Simulation summary

## Na2SnSe3 in P2_1/c
HSE06 results
computed minimum direct energy gap: 2.29 eV
computed energy gap including spin-orbit interaction: 2.23 eV

## Mg2In6Sn in P-1
r2SCAN+rVV10 results
magnetization M: 0.00 μB/atom

## zinc-blende cobalt(II) oxide in F-43m
r2SCAN results
theoretical density: 5.46 g/cm3
energy above the lowest-energy combination of other phases: 75 meV per atom
atomisation energy per atom: 4.90 eV/atom
experiment: CoO (Fm-3m): cohesive energy = 937 kJ/mol (heats of formation); CoO (phase not stated): density = 6.45 g/cm³ (cubic)

## SnNbS2 in P6_3/mmc
r2SCAN results
elastic shear modulus: 33 GPa
Young's modulus (Y): 87 GPa